Formula	Symmetry	Functional	ΔE_f [eV per atom]
LiV2O2F2	I4_1md, No. 109	r2SCAN+U	-2.6